Computed values

MnCoSn$_{4}$ (space group I422, #97) / SevenNet-0 (machine-learned potential) (remark: not the ground state) / cell volume per atom: 19.4 Å^3/atom